Task: estimate the hybrid DFT (HSE06) result for Sc on Al's site next to Si on Al's site in wurtzite AlN in P63mc.
Answer: E_b (Fermi energy at the valence band edge, positive if bound) 0.09 eV, E_b (Fermi energy at mid-gap, positive if bound) 0.09 eV, E_b (Fermi energy at the conduction band edge, positive if bound) 0.73 eV and E_b (neutral defects, positive if bound) 0.57 eV

Q: What does DFT (r2SCAN) give for a disordered solid solution of BaCaCuO3 in Immm?
A: The volume per atom is 14.8 Å^3/atom.

Q: What does DFT (r2SCAN) give for a random alloy of TaFeB in I4/mcm?
A: The volume per atom is 11.6 Å^3/atom.

Task: estimate the CCSD(T) embedded in RPA+ result for interstitial argon (Ar_i) diffusion in β-Si3N4 (neutral charge state) (remark: this method missed its lab check).
Answer: energy barrier to migration along [0 0 1] 0.05 eV

Task: estimate the r2SCAN+rVV10 with HSE06 band edges result for a substitutional yttrium impurity at the cadmium site (Y_Cd) in silver cadmium indium selenide AgCdInSe3 in Cm.
Answer: charge-state transition level (+/0) referenced to the VBM 0.73 eV and donor ionization energy (+/0) 0.01 eV

Q: What does DFT (r2SCAN) give for the (11-1) surface of AuAsO4 in C2/c (ending in O (out of AsO2) over AsO (out of AsO2) and O, from the bulk band edges)?
A: The EA is 5.62 eV.

Q: What does r2SCAN+rVV10 give for the bismuth indium tin sulfide BiInSn2S5 in Cmc2_1?
A: The volume per atom is 24.9 Å^3/atom.

Task: estimate the hybrid DFT (HSE06) result for a complex of a vacant aluminum site and a substitutional lanthanum impurity at the aluminum site (Va_Al–La_Al) in alpha-Al2O3 (remark: La_Al–v_Al(+2) can rearrange into a lower defect; the host may rearrange around La_Al–v_Al(+2); La_Al–v_Al can rearrange into a lower defect; v_Al(+3) can rearrange into a lower defect; the host may rearrange around v_Al(+3); v_Al can rearrange into a lower defect).
Answer: E_b (Fermi energy at the valence band edge, positive if bound) 0.62 eV

Q: What does DFT (r2SCAN) give for the (100) surface of L10 MnIr in P4/mmm (ending in Mn over Ir and, on the other side, ending in Ir over Mn)?
A: The surface energy averaged over both terminations is 2.67 J m-2 and the average tensile surface stress (τ_11 + τ_22)/2 is 1.0 N/m.

Q: What does DFT (r2SCAN) give for the (10-10) surface of yttrium gold germanide YAuGe in P6_3mc (a half layer of Y termination above AuGe)?
A: The electron work function is 2.43 eV.

Q: What does DFT (r2SCAN) give for the (0001) surface of magnesium molybdenum boride Mg2MoB6 in P6/mmm (Mg2Mo termination above 6 B)?
A: The electron work function is 4.41 eV.

Q: What does r2SCAN with HSE06 band edges give for a substitutional zirconium impurity at the actinium site (Zr_Ac) in AcSF in P4/nmm (defect formation energy minimized over growth conditions) (remark: further charges may be stable)?
A: The defect formation energy E^f for a mid-gap Fermi level is 0.74 eV.